Calculated properties

compound	space group	functional	calculated band gap [eV]
Co2HfGe2	I4/mmm	PBEsol+DMFT	0.00